Computed values

Formula  Symmetry  Case  Method  Remark  Result
electron-impact cracking of CH$_2$ClBr gas to CH$_2$Br⁺ + Cl + 2e⁻  -  -  r2SCAN-D4//ωB97X-D3(BJ)  -  thermodynamic energy threshold E$_{thr}$ at 0 K 12.01 eV
amorphous In-Ga-Zn oxide (In:Ga:Zn = 1:1:4)  -  Zn atom (bonded to 3 O; to 4 O without the defect; 2.42 Å from the defect) at interstitial H (charge -1; as a hydroxyl; nearest metals Zn at 2.4 Å, Zn at 2.6 Å, Zn at 2.6 Å, Ga at 2.7 Å and In at 2.7 Å)  HSE06 on r2SCAN geometries  such values missed their lab check; a learned potential made the glass; the structure isn't a minimum in HSE06; it may ionize in a larger cell; metals trap two of the electrons, and in HSE06 such forms are almost never as stable as charge +1  QCC C_Q for Zn-67 27.6 MHz
reaction Ru(EtCp)(dmpd)* → Ru(dmpd)* + (EtCp)* on Ru(0001) precovered with 3.8 NH per nm²  -  1.59 nm² cell, dmpd: 2,4-dimethylpentadienyl  harmonic transition-state theory on rev-vdW-DF2  this method missed its lab check on clean surfaces' barriers; any barrier to entering the layer is left out; the saddle is mainly another motion than the bond's breaking; may be too fast, as any rise to the separated fragments isn't counted  log₁₀ of the reaction probability per gas-surface collision at 300 °C, without blocking by the layer -6.2
unimolecular gas-phase decomposition of SbO(OH)$_2$ to SbO(OH) + OH  -  -  ωB97M-V//ωB97X-D3(BJ)  not checked against measurements  bond dissociation energy D_0 1.93 eV
amorphous mixed oxide of indium, gallium and zinc in the atomic proportions 1:3:6  -  Zn atom (bonded to 4 O at 1.91 to 2.05 Å) (the lower in coupling of 2 such), no defects, quench #4  r2SCAN meta-GGA  such values missed their lab check; a learned potential made the glass  QCC C_Q for Zn-67 12.7 MHz; EFG asymmetry parameter η 0.75
F-43m phase of InAs with B-for-In substitution at 6.25% of the In positions (doping level 1.1×10²¹ cm⁻³)  -  neutral dopants in a periodic supercell, lattice constants fixed at the undoped r2SCAN+rVV10 values, without SOC  HSE06 on r2SCAN geometries  not checked against measurements  host-band free-carrier count per dopant 0.00; calculated undoped host band gap 0.377 eV; calculated energy gap between the highest occupied and lowest unoccupied bands of the doped cell on the k-point mesh 0.182 eV
Pb2ZrTiO6  R3m  vanadium (V, which isn't a vacancy) on Zr's site  HSE06 hybrid DFT  -  V–O nearest-neighbour bond length for charge +1 1.69 Å; V off-site displacement, q = +1 0.06 Å; V–O nearest-neighbour bond length for charge 0 1.67 Å; V off-site displacement, q = 0 0.13 Å; V–O nearest-neighbour bond length for charge -1 1.91 Å; V off-site displacement, q = -1 0.10 Å
diamond cubic Si  Fd-3m  Cl on Si's site, in its lowest form at each charge  HSE06 hybrid DFT  -  relaxation volume of the defect with charge 0 12.2 Å^3; minimum dE_f/dε over defect orientations for biaxial tensile strain in the (001) plane, charge state 0 -96 meV/%; upper bound over defect orientations of the formation energy change per unit tensile biaxial strain in the (001) plane, defect charge 0 -91 meV/%; strain derivative of the defect formation energy for uniaxial stress along [110] (tensile strain positive), charge state 0, minimum over defect orientations -62 meV/%; rate of change of the formation energy with uniaxial-stress tensile strain along [110], q = 0, highest value over orientations -28 meV/%
gas-phase reaction ZrCl2 → ZrCl + Cl  -  -  ωB97M-V//PBE0-D3(BJ) in PySCF  not checked against measurements; a ground state's spin is unsure; spin-orbit coupling is treated only roughly  bond dissociation enthalpy at 298 K 521.8 kJ mol⁻¹
the gas-phase abstraction Ru(EtCp)(dmpd) + CH3 → Ru(cyclo[C(CH2CH2)CHCHCHCH])(dmpd) + CH4  -  dmpd: 2,4-dimethylpentadienyl  transition-state theory with Eckart tunneling on PBE0-D3(BJ)//ωB97X-D3(BJ)  not checked against measurements  log₁₀ of the second-order rate constant (cm³ molecule⁻¹ s⁻¹) in the infinite-pressure limit at 100 °C -19.1; log₁₀ of the second-order rate constant (cm³ molecule⁻¹ s⁻¹) in the infinite-pressure limit at 200 °C -18.0; log₁₀ of the second-order rate constant (cm³ molecule⁻¹ s⁻¹) in the infinite-pressure limit at 300 °C -17.1; log₁₀ of the second-order rate constant (cm³ molecule⁻¹ s⁻¹) in the infinite-pressure limit at 400 °C -16.6
organosilicate glass (SiCOH) with CH2 as a quarter of its bridges (modelled as Si32C16O48H32)  -  one He atom  r2SCAN+rVV10  not checked against measurements; the glass is a bond-switching model  E(host + gas) − E(host) − E(free gas) at the most stable site (median of 5 cells) -0.03 eV; ZPE-corrected solution energy at the most stable site (relative to the free gas, negative if bound, median of 5 cells) -0.02 eV
boron–lutetium neutral-atom pair in isolation  -  different orbitals for different spins, lowest state found  scalar-relativistic r2SCAN  -  ⟨S²⟩ at 1.6 Å 0.00; ⟨S²⟩ at 1.8 Å 6.01; ⟨S²⟩ at 2 Å 2.77
the aqueous cleavage of the Si-O bond of Si(OSiH3)3-OH (a cluster model of SiO2) by H3PO4  -  3 further explicit waters, etchant at 1 mol/L, an alternative to the lowest path found, associative path  PBE0-D3(BJ)/SMD//B3LYP-D4  this method missed its lab check  ΔG‡(25 °C, largest rise from reactants or any earlier minimum) 69.7 kJ mol⁻¹
amorphous Ga-Zn mixed oxide with a molar Ga-to-Zn ratio of 1:1  -  Ga atom (bonded to 4 O at 1.82 to 1.89 Å) (the 2nd highest in coupling of 3 such), no defects, quench #1  r2SCAN with semicore states  such values missed their lab check; a learned potential made the glass  NQCC C_Q for Ga-71 -16.7 MHz
amorphous In-Ga-Zn oxide (In:Ga:Zn = 1:4:1)  -  Ga atom (neighbours O at 1.82, 1.84 and 1.86 Å; nearest metal Ga at 2.94 Å; 1.88 Å from the defect) with the most spin in its sphere at an O vacancy (charge +1; the missing O was bonded to 1 In and 1 Ga; nearest metals Ga at 1.9 Å, In at 1.9 Å, Ga at 2.7 Å, Zn at 3.0 Å and Ga at 3.6 Å)  LAK on r2SCAN geometries  not checked against measurements; a learned potential made the glass; the isotropic part lacks core polarization; this form is never the stable one in HSE06  ⁶⁹Ga isotropic HFC constant 1305 MHz; smallest-magnitude principal value of the ⁶⁹Ga hyperfine tensor 1239 MHz; principal ⁶⁹Ga hyperfine coupling constant of intermediate magnitude 1241 MHz; gallium-69 principal hyperfine parameter A of largest magnitude 1435 MHz
encounter complex of AlCl₃ and (CH₃)₃CNH₂ in the gas-phase protolysis yielding Al((CH₃)₃CNH)Cl₂ and HCl  -  2S+1 = 1  PW6B95-D3(BJ)//ωB97X-D3(BJ)  not checked against measurements  enthalpy minus the summed enthalpies of the isolated reactants, all at 298 K -172.6 kJ mol⁻¹
gas-phase ion-pair formation e⁻ + InHMe2 → InHMe⁺ + CH3⁻ + e⁻  -  -  PBE0-D3(BJ)//ωB97X-D3(BJ)  not checked against measurements  thermodynamic energy threshold E$_{thr}$ at 0 K 8.92 eV
perovskite (SrTiO$_3$)_8 containing 1 Ti-site Zn and 2 Sr-site La  -  minimum-energy configuration among those sampled, fully optimized, P1 symmetry, a ≤ b ≤ c in pseudocubic notation  GGA-PBEsol  the same calculation in PBEsol on the r2SCAN+rVV10 structure missed its lab check  clamped-ion permittivity ε$_∞$,a 5.87; relative permittivity at optical frequencies for E ∥ b 5.93; optical dielectric constant along the c axis 5.87
amorphous mixed oxide of indium, gallium and zinc in the atomic proportions 1:1:2  -  O atom (bonded to 2 In and 1 Zn; 3.87 Å from the defect) at interstitial H (charge +1; as a hydroxyl; nearest metals Ga at 2.5 Å, Zn at 2.6 Å, Zn at 2.6 Å, Ga at 2.7 Å and In at 2.7 Å)  LAK on r2SCAN geometries  such values missed their lab check; a learned potential made the glass  C_Q(¹⁷O) 5.00 MHz
[Ga(NH$_2$OH)(OH)(H$_2$O)$_4$]2+ cation in aqueous media  -  octahedral, singlet, ligand bound by 1 O on N, protonated at amine N; ligand, in any protonation state: hydroxylamine  B3LYP-D4/C-PCM with 12 explicit outer waters  -  mean bond length from Ga to the ligand's O on N 1.998 Å; mean gallium–oxygen distance for coordinated OH⁻ 1.905 Å; mean bond length ⟨Ga–O$_w$⟩ 2.037 Å; number of hydrogen bonds donated to outer-sphere water molecules 10; number of H-bonds accepted from outer-shell waters 2
5-layer stack of WS2 in AbA BcB CaC BcB CbC stacking  -  atomic planes listed from the bottom, A/B/C for anions and a/b/c for cations  r2SCAN+rVV10  not checked against measurements  mean on-site electrostatic potential of layer 5 with respect to that of layer 4 (layers labeled from the bottom) -7.1 mV; charge transfer (CT) in electrons from lower layer 4 to upper layer 5 0.10 ×10¹² cm⁻²
amorphous mixed oxide of indium, gallium and zinc in the atomic proportions 3:2:1  -  O atom (bonded to 2 In and 1 Ga; 3.44 Å from the defect) at interstitial H (charge -1; as a hydroxyl; nearest metals In at 2.6 Å, In at 2.7 Å, In at 2.9 Å, In at 2.9 Å and Ga at 3.2 Å)  r2SCAN meta-GGA  such values missed their lab check; a learned potential made the glass; it may ionize in a larger cell; metals trap two of the electrons, and in HSE06 such forms are almost never as stable as charge +1  C_Q(¹⁷O) 4.77 MHz; EFG asymmetry parameter η 0.21
SiI on the (110) surface of molybdenum  -  -  rev-vdW-DF2  -  net atoms-in-molecules (AIM) charge of the adsorbate -0.38 e; Δφ on adsorption at 1.12 nm² per adsorbate 0.22 eV; highest adsorbate normal-mode frequency (harmonic approximation) 450 1/cm
clean monoclinic HfO$_2$($\bar{1}$11) surface  -  etch step *HfCl + HCl(g) → *HfCl-Cl + H (on 1 O) (HCl splitting its H-Cl bond; once the site has reacted with 1 HCl), 1.31 nm² surface cell  r2SCAN+rVV10  not checked against measurements; a higher saddle may lie on the way; a lower path may exist; the saddle covers only a later part of the step  energy barrier from the start of the reaction path 0.43 eV; saddle-point energy relative to the separated reactants -0.76 eV